First-principles data

Compound	Symmetry	Method	Result
NbTe2	P63/mmc	r²SCAN+rVV10	average QTAIM charge of Nb 1.22 e; average QTAIM charge of Te -0.61 e
orthorhombic Sr2Pt4Zn5	Fmmm	DFT (r2SCAN)	average QTAIM charge of Sr 1.43 e; average QTAIM charge of Pt -1.10 e; average QTAIM charge of Zn 0.31 e